Simulation summary

## Re_4 on clean TiC(100), lowest in energy among the flat-lying isomers
r²SCAN+rVV10 results
min. d(Re–Re), intracluster: 2.37 Å
shortest interatomic distance to C in the surface: 1.94 Å
overall charge state of the cluster from Bader charge analysis: 0.43 e
net Hirshfeld spin moment of the cluster: 2.3 Bohr magnetons
cluster/support interaction energy with the isolated cluster kept at its adsorbed geometry (positive for attraction): 13.02 eV

## 4-atom rhenium cluster adsorbed on the α-cristobalite SiO₂(101) surface bearing 2.4 trimethylsiloxy and 2.4 OH groups per nm², lowest-energy non-flat-lying structure
r²SCAN+rVV10 results
remark: may include a change of the surface itself; an atom lies within the surface
min. d(Re–Re), intracluster: 2.25 Å
shortest interatomic distance to H in the surface: 2.03 Å
overall charge state of the cluster from Bader charge analysis: 0.22 e
net Hirshfeld spin moment of the cluster: 1.8 Bohr magnetons
cluster/support interaction energy with the isolated cluster kept at its adsorbed geometry (positive for attraction): 2.50 eV

## Re_4 on clean AlN(10-10), lowest in energy among the flat-lying isomers
r²SCAN+rVV10 results
min. d(Re–Re), intracluster: 2.35 Å
shortest interatomic distance to N in the surface: 1.92 Å
overall charge state of the cluster from Bader charge analysis: -0.62 e
net Hirshfeld spin moment of the cluster: 1.4 Bohr magnetons
cluster/support interaction energy with the isolated cluster kept at its adsorbed geometry (positive for attraction): 9.21 eV